Crystal & Symmetry & Case & Functional & Remark & Result \\
\hline
Cu2ZnSiSe4 & Pmn21 & at 2 GPa & r2SCAN meta-GGA & - & longest distance from Zn to its first shell of neighbours 2.472 Å; change in volume -2.624 % \\
FeCo$_4$Pt & P6/mmm & - & r2SCAN meta-GGA & - & formation energy -0.08 eV/atom \\
TiMoMn4 & F-43m & +1.6% biaxial strain in the (001) plane, other dimensions held & GGA-PBEsol & doubtful: the average over energy may be far from the value at the Fermi level itself, and can even change the other way & density of states within about 0.2 eV of the Fermi level 1.659 states/eV per atom \\
CrSnS2 & R-3m & spins up-up-down & GGA-PBEsol & - & mean distance to the nearest neighbour 2.446 Å \\